1. ZrO₂ in the antipolar Pbca structure with a cation-site Ce doping level of 6.25%, -2% biaxial strain relative to the polar phase's (001) plane, lowest-energy orientation for this phase, one Zr₃₀Ce₂O₆₄ SQS cell: HSE06 on r2SCAN+rVV10 geometries (remark: not checked against measurements) computed band gap (counting any defect levels) 4.13 eV
2. polar orthorhombic (Pca21) ZrO2 with La on 12.5% of the cation sites, Ge on 6.25% of the cation sites and compensating vacancies on 3.12% of the O sites, stress-free, one quasi-random Zr26La4Ge2O62 cell, uniform polarization reversal with oxygen crossing the cation planes, through Pbcm: HSE06 on r2SCAN+rVV10 geometries (remark: the polar phase is strongly distorted; a more distorted form of the stress-free polar phase is lower; includes an atom's hop to another site) computed band gap (at the transition state) 4.73 eV
3. Sn-doped SrTiO₃ perovskite (6 Sn replacing Ti per 8 f.u.), stress-free P21 structure, one SQS configuration: DD-PBE0 on r2SCAN+rVV10 geometries (remark: not checked against measurements) computed band gap 4.73 eV
4. a 5-layer stack of BN in Ab Ca Ab Bc Ca stacking, sites lettered from the bottom, anions in capitals: r2SCAN+rVV10 (remark: not checked against measurements) computed band gap 4.71 eV
5. rutile TiO₂, (111) film strained 50% of the way to the lattice of SnO2, space group Cc: HSE06 on r2SCAN+rVV10 geometries (remark: not checked against measurements) computed band gap 3.51 eV
6. P21/c Hf₀.₅Zr₀.₅O₂ with 6.25% of the cations replaced by Sr, charge-balanced by O vacancies at 3.12% site concentration, 0% biaxial strain relative to the polar phase's (001) plane, lowest-energy orientation for this phase, one Hf₁₅Zr₁₅Sr₂O₆₂ SQS cell: GGA-PBEsol (remark: not checked against measurements) computed band gap (counting any defect levels) 3.76 eV
7. perovskite BaTiO3, (001) film clamped to the lattice of SrRuO3, space group P4mm: DD-PBE0 on r2SCAN+rVV10 geometries (remark: not checked against measurements) computed band gap 3.37 eV
8. monoclinic P21/c Hf₀.₅Zr₀.₅O₂, +3% biaxial strain relative to the polar phase's (001) plane, lowest-energy orientation for this phase, one Hf₁₆Zr₁₆O₆₄ SQS cell: HSE06 on r2SCAN+rVV10 geometries (remark: not checked against measurements) computed band gap 5.39 eV
9. Ti-doped polar orthorhombic Hf₀.₅Zr₀.₅O₂ (Pca2₁) with Ti on 9.38% of cation sites, unstressed, one Zr₁₅Hf₁₄Ti₃O₆₄ SQS, uniform polarization inversion, SA-type oxygen displacement across the cation planes, Pbcm structure on the path: HSE06 on r2SCAN+rVV10 geometries computed band gap (at the transition state) 4.67 eV
10. rutile TiO2 with 1 Ga for Ti and 1 Sb for Ti in 8 formula units, lowest arrangement found, stress-free, space group Imm2: HSE06 on r2SCAN+rVV10 geometries (remark: not checked against measurements) computed band gap 3.45 eV
11. perovskite SrTiO3 with 1 Y for Ti and 1 F for O in 4 formula units, lowest arrangement found, stress-free, space group P1: DD-PBE0 on r2SCAN+rVV10 geometries (remark: not checked against measurements) computed band gap 4.14 eV
12. wurtzite Al0.83Sc0.17N with O on 12.5% of the anion sites and compensating vacancies on 4.17% of the cation sites, stress-free, one quasi-random Al38Sc8N42O6 cell: HSE (remark: this method missed its lab check) computed band gap (counting any defect levels) 4.47 eV
13. Al₀.₆₇Sc₀.₃₃N (wurtzite), Gd content 4.17% of cation sites, fully relaxed, single Al₃₀Sc₁₆Gd₂N₄₈ SQS: r²SCAN (remark: the same calculation in HSE06 missed its lab check; 4f levels left out) computed band gap (counting any defect levels) 3.60 eV
14. polar orthorhombic (Pca21) ZrO2 with In on 6.25% of the cation sites and compensating vacancies on 1.56% of the O sites, (111) film at 0% biaxial strain, one quasi-random Zr30In2O63 cell: r2SCAN+rVV10 (remark: not checked against measurements) computed band gap (counting any defect levels) 3.84 eV
15. monoclinic (P21/c) Hf0.5Zr0.5O2 with Zn on 3.12% of the cation sites and compensating vacancies on 1.56% of the O sites, clamped to the polar phase's (001) plane at -2% biaxial strain, in its own lowest orientation, one quasi-random Zr16Hf15ZnO63 cell: r²SCAN (remark: not checked against measurements) computed band gap (counting any defect levels) 4.25 eV
16. cation-codoped polar orthorhombic ZrO₂ containing In (6.25% of cation sites) and Nb (6.25% of cation sites), σ = 0, Zr₂₈In₂Nb₂O₆₄ SQS (one configuration), homogeneous P reversal through P4_2/nmc: HSE06 on r2SCAN+rVV10 geometries computed band gap (at the transition state) 4.82 eV
17. 6.25 cat.% Gd + 3.12 cat.% Ti co-doped tetragonal Hf₀.₅Zr₀.₅O₂ (P42/nmc) with compensating O vacancies on 1.56% of O sites, fully relaxed, single Zr₁₅Hf₁₄Gd₂TiO₆₃ SQS: HSE06 on r2SCAN+rVV10 geometries (remark: not checked against measurements; 4f levels left out) computed band gap (counting any defect levels) 5.30 eV
18. w-Zn₀.₆₇Mg₀.₃₃O with 8.33% Y and 4.17% compensating vacancies on the cation sublattice, fully relaxed, single Zn₂₆Mg₁₆Y₄O₄₈ SQS: DFT-LDA (remark: the same calculation in HSE06 missed its lab check) computed band gap (counting any defect levels) 1.58 eV
19. layered hexagonal (held flat) AlN with In on 50% of the cation sites, stress-free, one quasi-random Al24In24N48 cell: r²SCAN (remark: the same calculation in HSE06 missed its lab check) computed band gap (counting any defect levels) 1.41 eV
20. t-Hf₀.₇₅Zr₀.₂₅O₂:Sr (P42/nmc) with 3.12% Sr on the cation sublattice and 1.56% charge-compensating V_O on the O sublattice, fully relaxed, single Hf₂₃Zr₈SrO₆₃ SQS: GGA-PBEsol (remark: not checked against measurements; the tetragonal cell is distorted, and is tetragonal only on average) computed band gap (counting any defect levels) 3.97 eV
21. Sc-doped polar orthorhombic ZrO₂ (Pca2₁) with Sc on 6.25% of cation sites and charge-compensating vacancies on 1.56% of O sites, (001) film, equibiaxial strain +1%, one SQS realization, cell contents Zr₃₀Sc₂O₆₃: HSE06 on r2SCAN+rVV10 geometries (remark: not checked against measurements) computed band gap (counting any defect levels) 4.92 eV
22. polar orthorhombic ZrO₂ (space group Pca2_1) with 6.25% of the cations replaced by Gd and 3.12% of the anions replaced by F, unstressed, one Zr₃₀Gd₂O₆₂F₂ SQS, uniform polarization inversion, SA-type oxygen displacement across the cation planes, Pbcm structure on the path: HSE06 on r2SCAN+rVV10 geometries (remark: 4f levels left out) computed band gap (at the transition state) 5.52 eV
23. Mg-doped polar orthorhombic HfO₂ (Pca2₁) with Mg on 6.25% of cation sites and charge-compensating vacancies on 3.12% of O sites, (001) film, equibiaxial strain +2%, one SQS realization, cell contents Hf₃₀Mg₂O₆₂: DFT-LDA (remark: not checked against measurements) computed band gap (counting any defect levels) 3.79 eV
24. layered hexagonal GaN doped with 4.17 cat% B, held flat, wz (0001) in-plane lattice, ε_∥ = -1%, 1 SQS, Ga₄₆B₂N₄₈: HSE06 on r2SCAN+rVV10 geometries (remark: this method missed its lab check) computed band gap (counting any defect levels) 3.58 eV